Computed values

crystal & symmetry & functional & calculated bandgap [eV] \\
\hline
Rb2ThI4Cl2 & C2/m & hybrid DFT (HSE06) & 4.06 \\
CoRh3Pt12 & P4/mmm & hybrid DFT (HSE06) & 0.00 \\
Sr₈As₅I & I4̄ & r²SCAN+rVV10 & 1.91 \\
BiSnLa₄Te₂ & P2/m & r²SCAN+rVV10 & 0.00 \\